HSE06 gives niobium replacing silicon (Nb_{Si}) in 4H-CSi (space group No. 186) (4H polytype, charge 0, spin 1/2, on the quasi-cubic site of Si, about C1 symmetry, nucleus: Si with 4 C at 1.85 to 1.89 Å, 3.16 Å from the atom with the most spin) (remark: not fully relaxed) a net spin on the atom (in its Voronoi cell) of 0.015 electrons, a net s spin on the atom (in its PAW sphere) of 0.005 electrons and a net p spin on the atom (in its PAW sphere) of 0.007 electrons.
r2SCAN on HSE06 geometries gives mercury replacing hafnium (Hg_{Hf}) in m-HfO2 (charge -1, spin 1/2, about C1 symmetry, nucleus: Hf with 7 O at 2.01 to 2.32 Å, 4.65 Å from the atom with the most spin) a net spin on the atom (in its Voronoi cell) of 0.002 electrons.